Simulation summary

Task: estimate the TM result for Ti5Si3 (space group P63/mcm).
Answer: density of states within about 0.4 eV of the Fermi level 0.694 states/eV per atom